First-principles data

We ran r2SCAN meta-GGA on a Zn atom (bonded to 4 O and 1 H; to 5 O without the defect; 1.70 Å from the defect) at interstitial H (charge -1; as H on metal; nearest metals Zn at 1.6 Å, Zn at 1.7 Å, In at 3.2 Å, In at 3.4 Å and Zn at 3.4 Å) in low-density amorphous InGaZnO4 (5.53 g/cm³) (remark: such values missed their lab check; a learned potential made the glass; usually not the lowest form at this charge) and found that its ⁶⁷Zn quadrupolar coupling constant C_Q is 13.8 MHz and its η (EFG) is 0.60.